Computed values

Calculations on a 2D form of ZrTe₂ [P3̄m1] (number of layers: 1) with LDA+SOC yield a workfunction of 5.12 eV.
With GGA-PBE, we obtain for B20 CoGe(001) (t_film = 7.0 Å) a workfunction of 4.49 eV.
With DFT-LDA, we obtain for Pb₂SSe(112̄0) [R3̄m] (t_film = 6.5 Å) a workfunction of 4.39 eV.
Calculations on PdNi₄(100) [C2/m] (t_film = 7.2 Å) with GGA-PBEsol yield a workfunction of 4.93 eV.
Calculations on PdPb₂(101) [I4/mcm] (t_film = 11.3 Å) with GGA-PBEsol yield a workfunction of 4.09 eV.
With SCAN, we obtain for the (11-20) surface of AuSbTe2 [R3m] (8.3 Å film) a workfunction of 5.20 eV.
Calculations on the (100) surface of LaIrSi3 [I4mm] (4.3 Å film) with GGA-PBEsol yield a workfunction of 4.20 eV.
Calculations on Fe₂CoNi(110) [P4/mmm] (t_film = 4.1 Å) with GGA-PBE yield a workfunction of 4.40 eV.
Calculations on PtNiSi₂(010) [Pmc2₁] (t_film = 17.6 Å) with GGA-PBEsol yield a workfunction of 4.62 eV.
With r²SCAN+D3(BJ)-ATM, we obtain for LuThAl₆(112̄0) [P6̄m2] (t_film = 9.4 Å) a workfunction of 3.77 eV.
With DFT-LDA, we obtain for the (10-10) surface of Fe2Si [P-3m1] (13.6 Å film) a workfunction of 4.72 eV.
With GGA-PBE, we obtain for the (001) surface of fcc Ir [Fm-3m] (9.7 Å film) a workfunction of 5.58 eV. Experiment gives it a work function of 5.67 eV (fcc, single crystal, (001) face).
With GGA-PBE, we obtain for a (0001)-cut slab of Bi (approximately 8 Å thick, with In on the outermost Bi sites) a workfunction of 3.67 eV.
With GGA-PBEsol, we obtain for ThCd₂(112̄0) [P6/mmm] (t_film = 7.5 Å) a workfunction of 4.03 eV.
Calculations on the (100) surface of ThCu2Si2 [I4/mmm] (6.1 Å film) with DFT-LDA yield a workfunction of 4.45 eV.
Calculations on CaMg(100) [Cmmm] (t_film = 7.8 Å) with GGA-PBE yield a workfunction of 2.99 eV.